Compound  Case  Method  Remark  ⁷¹Ga quadrupolar coupling constant C_Q [MHz]
amorphous InGaZnO4  Ga atom (bonded to 4 O; 2.55 Å from the defect) at an O vacancy holding two H (charge 0; as one H on metal and a hydroxyl; the missing O was bonded to 3 In; nearest metals In at 2.0 Å, In at 2.1 Å, In at 2.3 Å, Zn at 3.0 Å and Zn at 3.2 Å)  HSE06 on r2SCAN geometries  such values missed their lab check; a learned potential made the glass; it may ionize in a larger cell; includes a lasting rearrangement of the glass  22.4